Calculations on rhombohedral Cs3SbF6 (R3, no. 146) (keeping the Rb3SbF6 lattice) with HSE06 yield a theoretical electronic band gap of 5.88 eV.
With HSE06, we obtain for monoclinic CuBSSe (Cc, no. 9) (biaxial ε∥ = +1.6%, (100) plane) a theoretical electronic band gap of 2.39 eV.
Calculations on trigonal ordered PtSe1.6Te0.4 (P3m1, no. 156) with rMS-RPBEl yield a theoretical electronic band gap of 0.00 eV.
Calculations on orthorhombic BaSi2 (+3.6% (100) biaxial strain, out-of-plane dimension fixed) with evGW@r²SCAN yield a theoretical electronic band gap of 1.67 eV. Experimentally, unstrained BaSi2 (orthorhombic BaSi2 type, Pnma) has a band gap of 1.3 eV (300 K, indirect).
Calculations on FeCuGa2 (P4/mmm) (+2.4% uniaxial strain along [001]) with PBEsol yield a theoretical electronic band gap of 0.00 eV.
Calculations on orthorhombic AlBN2 (Pmm2, no. 25) (at 6 gigapascals) with HSE06 yield a theoretical electronic band gap of 3.79 eV.
With HSE06, we obtain for trigonal Sc6SeTe8 (P3m1, no. 156) (biaxial ε∥ = -1%, (0001) plane) a theoretical electronic band gap of 0.97 eV.
Calculations on hexagonal Sc3Zn4Si2 (P-62m, no. 189) with HSE06 yield a theoretical electronic band gap of 0.00 eV.